Calculated properties

- orthorhombic ZrTi$_3$O$_8$ (C222), -1.6% strain applied along the [001] axis: GFN1-xTB (tight binding) energy relative to the unstrained cell 1.382 meV/atom, uniaxial stress, positive in tension -2.548 GPa
- cubic LiAl$_5$S$_8$ (F$\bar{4}$3m): AM05 formation energy -1.1 eV/atom